Computed values

| formula | space group | case | functional | remark | result |
|---|---|---|---|---|---|
| the gas-phase dissociation Mn(CO)2⁺ → Mn(CO)⁺ + CO | - | - | ωB97M-V//ωB97X-D3(BJ) | not checked against measurements; unsure, as CCSD(T) disagrees | dissociation energy at 0 K 0.98 eV |
| alpha-quartz SiO2 | P3221 | F on O's site next to a vacancy of Si, charge -2, spin 1/2, about C1 symmetry | hybrid DFT (HSE06) | HSE06, which gave the structure, may spread the hole too far | net spin on all the F atoms 0.00 electrons; net spin on all the O atoms 0.98 electrons; net spin on all the Si atoms 0.02 electrons |
| non-crystalline In–Ga–Zn oxide with [In]:[Ga]:[Zn] = 3:1:2 | - | O atom (bonded to 4 In; 3.10 Å from the defect) at an O vacancy holding one H (charge -1; as H on metal; the missing O was bonded to 3 In and 1 Zn; nearest metals In at 1.7 Å, In at 2.1 Å, In at 2.5 Å, In at 2.7 Å and Zn at 3.7 Å) | DFT (r2SCAN) | such values missed their lab check; a learned potential made the glass; it may ionize in a larger cell; metals trap two of the electrons, and in HSE06 such forms are almost never as stable as charge +1 | quadrupole coupling C_Q of ¹⁷O -1.52 MHz; field-gradient asymmetry η 0.32 |
| titanium | P6_3/mmc | I2-type BSF on (0001), ε⊥ = +3% (tension positive), energies as enthalpies at the resulting constant normal stress | LDA on r2SCAN geometries | not checked against measurements | fault energy 308 mJ/m² |
| non-crystalline AlOF | - | reaction Al* + 3 F* + 3 Hhfac(g) → Al vacancy + Al(hfac)3(g) + 3 HF(g) at a top Al atom (originally bonded to 4 F and 2 O), rebuilt surface, 1.39 nm² simulation cell | ωB97M-V//r2SCAN+rVV10 | r2SCAN+rVV10 missed its lab check on which materials etch; one site of one small amorphous model | overall reaction energy per atom removed 3.81 eV |
| Mo thermal ALD on Mo(110) (precursor: Mo(C5H5)2H2, reactant: O2) | - | doses: 10 Pa for 2 s then 100 Pa for 10 s, with 5 s purges | a mean-field microkinetic model on RPBE//rev-vdW-DF2 (worse than guessing on published processes) | this model missed its lab check; the model has no sink for the precursor's carbon, so any that stays limits growth; saturation is unsure, as dense layers rebuild the surface | lowest temperature of the ALD window (scanned from 50 to 400 °C) 300 °C |
| Ca and Ge co-doped wurtzite AlN (12.5% and 12.5% of cation sites, respectively) | - | fully relaxed Al36Ca6Ge6N48 supercell, one special quasi-random structure | r2SCAN+rVV10 | - | volume per cation site 22.42 Å³; c/a ratio 1.596; mean internal parameter u 0.3826 |
| B20 rhenium monosilicide | - | r2SCAN-relaxed structure | DFT (r2SCAN) | - | ballistic conductance per area (across the (001) plane) 0.581 ×10¹⁵ S/m²; ballistic conductance per area (across the (110) plane) 0.556 ×10¹⁵ S/m²; ballistic conductance per area (across the (111) plane) 0.572 ×10¹⁵ S/m² |
| (010)-oriented 180° domain boundary in polar orthorhombic ZrO2, space group Pca2_1 | - | tetragonal pattern preserved, polar layers shifted by one half of the cell, strained -3% biaxially across the polar axis | HSE06 on r2SCAN+rVV10 geometries | not checked against measurements | theoretical band gap (of a single domain, on the supercell's k-mesh) 5.4 eV; theoretical band gap (with the walls, on the supercell's k-mesh) 5.4 eV; valence band edge relative to a single domain's 0.09 eV; conduction band edge relative to a single domain's 0.02 eV |
| CO adsorbed on Ru/Si-terminated CsCl-type RuSi(110) | - | A = 0.97 nm² | rev-vdW-DF2 | a forced packing, past saturation | work function (13.4 per nm²) 5.69 eV; mean Bader charge per adsorbate (13.4 per nm²) -0.30 e; work function (14.4 per nm²) 5.74 eV; mean Bader charge per adsorbate (14.4 per nm²) -0.32 e |
| diamond cubic Si | Fd-3m | Se on Si's site, charge +1, 1 unpaired electron, no free-carrier scattering, 1e20 defects/cm³ | r2SCAN + T-matrix and Boltzmann transport | this method missed its lab check on dopants that give free carriers; leaves out scattering by the defect's spin or reorientation | mean phonon-defect scattering rate from the mass change alone (1 THz) 0.095 ns⁻¹; mean phonon-defect scattering rate from the mass change alone (1.5 THz) 0.58 ns⁻¹; mean phonon-defect scattering rate from the mass change alone (2 THz) 2.5 ns⁻¹; mean phonon-defect scattering rate from the mass change alone (3 THz) 56 ns⁻¹; mean phonon-defect scattering rate from the mass change alone (4 THz) 89 ns⁻¹; mean phonon-defect scattering rate from the mass change alone (6 THz) 43 ns⁻¹ |
| the gas-phase dissociative ionization e⁻ + AlMe2(Me-amd) → AlMe2⁺ + Me-amd + 2 e⁻ | - | Me-amd: N,N'-dimethylacetamidinato | r2SCAN-D4//ωB97X-D3(BJ) | not checked against measurements | thermochemical threshold energy at 0 K 11.14 eV |